DFT results

formula	case	theory	remark	result
amorphous indium gallium zinc oxide with an atomic ratio of In:Ga:Zn = 3:1:1	O atom (bonded to 3 In; 3.86 Å from the defect) at an O vacancy (charge +2; the missing O was bonded to 2 In and 2 Zn; nearest metals Zn at 2.1 Å, In at 2.2 Å, In at 2.4 Å, Zn at 3.1 Å and In at 3.8 Å)	LAK on r²SCAN geometries	such values missed their lab check; a learned potential made the glass	¹⁷O quadrupolar coupling constant C_Q 3.68 MHz
supported Al_6 cluster on a single layer of MoTe2	lowest heaped or upright form	r²SCAN+rVV10	-	minimum Al–Al distance within the cluster 2.56 Å; shortest bond length to surface Te 2.94 Å; Bader charge transfer from the cluster to the support (positive when the cluster loses electrons) 0.72 e; net Hirshfeld spin moment of the cluster 0.0 μB; cluster adhesion energy referenced to the unrelaxed gas-phase cluster in its supported shape (positive means bound) 2.06 eV
Rh(C2H4)2(acac) adsorbed on Rh(111) precovered with 10.2 H per nm²	1.57 nm² cell, acac: acetylacetonate	optB88-vdW//rev-vdW-DF2	the same calculation in rev-vdW-DF2 missed its lab check on clean surfaces	adsorption energy (negative values indicate binding) -2.17 eV
monoclinic hafnium oxide	W–vacancy defect pair (WHf–VO), charge +1, spin 1/2, on the O site with 4 Hf at a mean 2.20 Å, about C1 symmetry, nucleus: Hf with 7 O at 2.03 to 2.25 Å, 3.34 Å from the atom with the most spin	DD-PBE0 on HSE06 geometries	hardly checked against measurements for such a metal; the isotropic part lacks core polarization	A_iso(¹⁷⁷Hf) 11.4 MHz; ¹⁷⁷Hf anisotropic hyperfine parameter b (A∥ = a + 2b) 0.51 MHz